Computed values

compound & space group & system & method & remark & result \\
\hline
hexagonal La(OH)$_3$ & P6$_3$/m & p-type transport & HSE06 with spin–orbit coupling & - & thermoelectric power (TEP) at 600 K with doping of 1e+18 per cubic centimetre 632 uV/K; thermoelectric power (TEP) at 600 K with doping of 1e+19 per cubic centimetre 434 uV/K; thermoelectric power (TEP) at 600 K with doping of 1e+20 per cubic centimetre 244 uV/K; thermoelectric power (TEP) at 600 K with doping of 1e+21 per cubic centimetre 102 uV/K \\
orthorhombic KCaF$_3$ & Pnma & mobile electrons & r2SCAN with spin–orbit coupling & - & thermoelectric power (TEP) at 600 K with doping of 1e+18 per cubic centimetre -510 uV/K; thermoelectric power (TEP) at 600 K with doping of 1e+19 per cubic centimetre -314 uV/K; thermoelectric power (TEP) at 600 K with doping of 1e+20 per cubic centimetre -136 uV/K \\
Mg$_2$HgZn$_2$Se$_5$ & I-4m2 & mobile electrons & r2SCAN with spin–orbit coupling & - & thermoelectric power (TEP) at 600 K with doping of 1e+18 per cubic centimetre -350 uV/K; thermoelectric power (TEP) at 600 K with doping of 1e+19 per cubic centimetre -168 uV/K; thermoelectric power (TEP) at 600 K with doping of 1e+20 per cubic centimetre -50 uV/K \\
Al$_7$S$_{10}$ & R32 & mobile electrons & r2SCAN with spin–orbit coupling & - & thermoelectric power (TEP) at 600 K with doping of 1e+18 per cubic centimetre -641 uV/K; thermoelectric power (TEP) at 600 K with doping of 1e+19 per cubic centimetre -443 uV/K; thermoelectric power (TEP) at 600 K with doping of 1e+20 per cubic centimetre -247 uV/K; thermoelectric power (TEP) at 600 K with doping of 1e+21 per cubic centimetre -64 uV/K \\
FeTa$_2$S$_6$ & Cm & p-type transport & r2SCAN with spin–orbit coupling & The undoped crystal's own electrons and holes change the coefficient by 10 μV/K or more up to 10¹⁸ per cm³ at 900 K, and the second set's often at heavier doping and lower temperature too. Those values hang on the gap, and on giving electrons and holes the same relaxation time. r2SCAN usually makes a gap too narrow. HSE06 gives these bands a gap of 1.79 eV & thermoelectric power (TEP) at 600 K with doping of 1e+18 per cubic centimetre 723 uV/K; thermoelectric power (TEP) at 600 K with doping of 1e+19 per cubic centimetre 524 uV/K; thermoelectric power (TEP) at 600 K with doping of 1e+20 per cubic centimetre 327 uV/K; thermoelectric power (TEP) at 600 K with doping of 1e+21 per cubic centimetre 143 uV/K \\
Bi2ZnO4 & C2/m & holes & r2SCAN with spin–orbit coupling & - & thermoelectric power (TEP) at 600 K with doping of 1e+18 per cubic centimetre 644 uV/K; thermoelectric power (TEP) at 600 K with doping of 1e+19 per cubic centimetre 446 uV/K; thermoelectric power (TEP) at 600 K with doping of 1e+20 per cubic centimetre 256 uV/K; thermoelectric power (TEP) at 600 K with doping of 1e+21 per cubic centimetre 116 uV/K \\
Sr$_2$MgGe$_2$O$_7$ & P-42$_1$m & p-type transport & r2SCAN with spin–orbit coupling & The holes are so heavy that they may hop rather than move in bands, which the calculation assumes & thermoelectric power (TEP) at 600 K with doping of 1e+18 per cubic centimetre 876 uV/K; thermoelectric power (TEP) at 600 K with doping of 1e+19 per cubic centimetre 678 uV/K; thermoelectric power (TEP) at 600 K with doping of 1e+20 per cubic centimetre 480 uV/K; thermoelectric power (TEP) at 600 K with doping of 1e+21 per cubic centimetre 280 uV/K \\
TiO$_2$-II & Pbcn & p-type transport & r2SCAN with spin–orbit coupling & - & thermoelectric power (TEP) at 600 K with doping of 1e+18 per cubic centimetre 773 uV/K; thermoelectric power (TEP) at 600 K with doping of 1e+19 per cubic centimetre 575 uV/K; thermoelectric power (TEP) at 600 K with doping of 1e+20 per cubic centimetre 379 uV/K; thermoelectric power (TEP) at 600 K with doping of 1e+21 per cubic centimetre 201 uV/K \\
CaAu$_2$GeSe$_4$ & I222 & p-type transport & r2SCAN with spin–orbit coupling & The undoped crystal's own electrons and holes change the coefficient by 10 μV/K or more up to 10¹⁸ per cm³ at 900 K, and the second set's often at heavier doping and lower temperature too. Those values hang on the gap, and on giving electrons and holes the same relaxation time. r2SCAN usually makes a gap too narrow. HSE06 gives these bands a gap of 1.52 eV & thermoelectric power (TEP) at 600 K with doping of 1e+18 per cubic centimetre 541 uV/K; thermoelectric power (TEP) at 600 K with doping of 1e+19 per cubic centimetre 344 uV/K; thermoelectric power (TEP) at 600 K with doping of 1e+20 per cubic centimetre 158 uV/K; thermoelectric power (TEP) at 600 K with doping of 1e+21 per cubic centimetre 42 uV/K \\
Na$_2$B$_2$O$_4$(OH)$_4$·6H$_2$O & P-1 & p-type transport & HSE06 with spin–orbit coupling & The holes are so heavy that they may hop rather than move in bands, which the calculation assumes & thermoelectric power (TEP) at 600 K with doping of 1e+18 per cubic centimetre 772 uV/K; thermoelectric power (TEP) at 600 K with doping of 1e+19 per cubic centimetre 574 uV/K; thermoelectric power (TEP) at 600 K with doping of 1e+20 per cubic centimetre 374 uV/K; thermoelectric power (TEP) at 600 K with doping of 1e+21 per cubic centimetre 167 uV/K \\
rutile MgF$_2$ & - & mobile electrons & HSE06 with spin–orbit coupling & - & thermoelectric power (TEP) at 600 K with doping of 1e+18 per cubic centimetre -502 uV/K; thermoelectric power (TEP) at 600 K with doping of 1e+19 per cubic centimetre -306 uV/K; thermoelectric power (TEP) at 600 K with doping of 1e+20 per cubic centimetre -130 uV/K \\
BiTa7O19 & P-6c2 & electrons & r2SCAN with spin–orbit coupling & The electrons are so heavy that they may hop rather than move in bands, which the calculation assumes & thermoelectric power (TEP) at 600 K with doping of 1e+18 per cubic centimetre -709 uV/K; thermoelectric power (TEP) at 600 K with doping of 1e+19 per cubic centimetre -510 uV/K; thermoelectric power (TEP) at 600 K with doping of 1e+20 per cubic centimetre -313 uV/K; thermoelectric power (TEP) at 600 K with doping of 1e+21 per cubic centimetre -124 uV/K \\